Simulation summary

Crystal  Space group  System  Method  Result
Y4NiAg  F-43m  -  r2SCAN  transport spin polarization (negative if minority spins dominate) 0.00 %; minimum plasma energy ħω_p over all directions 1.00 eV; maximum plasma frequency over all directions 1.00 eV; resistivity–mean free path product 57.4 10⁻¹⁶ Ω m²; resistivity × electron MFP, best axis 57.4 10⁻¹⁶ Ω m²; resistivity times electron mean free path along the axis where the product is largest 57.4 10⁻¹⁶ Ω m²
SnCu2Te3  #44  (100) surface  r²SCAN+rVV10  WF 5.1 eV